With rev-vdW-DF2//r²SCAN+rVV10, we obtain for the etch step (*CH2)(*O)2SiF + HF(g) + NH3(g) → (*CH2)(*O)SiF2 + *OH + NH3(g) (HF breaking the Si-O back bond, with NH3 as the proton's relay; CH2 in place of one of the site's O neighbours) on α-cristobalite SiO$_{2}$(101) surface with 4.9 single silanols/nm² (in-plane cell area of 1.63 nm²) (remark: r2SCAN+rVV10 missed its lab check on barriers) a TS energy relative to isolated reactants of -0.36 eV and a back-reaction barrier from an intermediate of 0.11 eV.
With r²SCAN+rVV10, we obtain for the reaction [C5H7O2]* + Ru(EtCp)2 → EtCp* + [C5H7O2]Ru(EtCp)* (Ru(EtCp)2 = bis(ethylcyclopentadienyl)ruthenium) at a full inhibitor layer of acetylacetone (enol) (bound by Hacac + OH* → C5H7O2* + H2O; 3.3 per nm²), less one molecule per cell, on amorphous HfO2 with 6.7 OH per nm² (1.19 nm² cell) (remark: not checked against measurements; from a constrained structure, not a true saddle; one patch of a glass that a learned potential made) an E$_{TS}$ relative to the separated reactants of 4.22 eV.